DFT results

1. monoclinic hafnium oxide, Lu(Hf)–In(Hf) complex, charge -1, spin 1/2, about C1 symmetry, nucleus: Lu with 7 O at 2.15 to 2.30 Å, part of the defect, 2.23 Å from the atom with the most spin: HSE06 hybrid DFT (remark: this charge is never the stable one) N↑ − N↓ in the atom's Voronoi cell -0.002 electrons, PAW-sphere s spin population of the atom -0.001 electrons, PAW-sphere p spin population of the atom -0.001 electrons, d-orbital spin population in the atom's PAW sphere -0.006 electrons, atomic f spin population ρ_f (PAW sphere) 0.004 electrons
2. 4H-silicon carbide (space group No. 186), Mo(Si) center, 4H polytype, charge +1, spin 1/2, on the quasi-cubic site of Si, about Cs symmetry, nucleus: Si with 4 C at 1.88 to 1.90 Å, 3.18 Å from the atom with the most spin, mean of 6 alike: DD-PBE0 on HSE06 geometries N↑ − N↓ in the atom's Voronoi cell 0.015 electrons